According to r2SCAN, for the best-conducting or the mean polarisation, Zr3AlN (Cmcm) (remark: above a zero of ε1 at 2.05 eV that is too damped to count) has an energy of the lowest plasmon for the best-conducting or the mean polarisation of 16.59 eV.
According to r²SCAN, Cu<sub>2</sub>Al (P6<sub>3</sub>/mmc, #194) has a formation energy of -0.19 eV/atom. In experiments on Cu2Al (phase not stated), the formation enthalpy is -16.5 kcal/mol, or -0.239 eV/atom (298 K).